rev-vdW-DF2//r2SCAN+rVV10 predicts that GaN (101̄0) surface, bare before adsorption, with 6.1 × 10¹⁴ F atoms/cm² adsorbed (0.99 nm² cell) (remark: a rebuilt layer, which a real surface needn't reach) has a change in the vacuum level from the unmodified surface, with potentials aligned deep in the slab of 1.10 eV.
HSE predicts that Ga vacancy near the pseudomorphic Al₀.₂₅Ga₀.₇₅N/GaN(0001) interface (4.2 Å into the GaN from interface 2, the N face, (000-1), of GaN against Al0.25Ga0.75N, at a site bonded to 4 N) (remark: one site in one model; the defect moves or rebonds away from this site; includes a wider rearrangement of the stack; a broken-symmetry spin state; this method missed its lab check) has an effective correlation energy U_eff at charge state +2 of 0.04 eV.
r2SCAN+rVV10//rev-vdW-DF2 predicts that HCO adsorbed on Mo(321) already carrying 5.4 I adatoms per square nanometre (1.11 nm² cell) (remark: the same calculation in rev-vdW-DF2 missed its lab check on clean surfaces) has a formation energy relative to CH₄(g), H₂O(g) and H₂(g) of 1.12 eV and an adsorption energy relative to that on the clean surface (positive = destabilized) of 0.90 eV.
ωB97X-D3(BJ) predicts that the reactant-side complex (gas-phase protolysis, Mo(NH₂)Cl₃ + NH₃ → Mo(NH₂)₂Cl₂ + HCl) (triplet) has a r_H–Cl (bond formed during the reaction) of 3.06 Å and a Mayer bond order for the hydrogen–chlorine bond established in the course of the reaction of 0.00.